DFT results

Within DFT (r2SCAN), Th2Ir2O7 (Fd-3m) is found to have a B0 of 222 GPa. Within DFT (r2SCAN), Ta2MgSrBa2O9 (#156) is found to have a B0 of 149 GPa.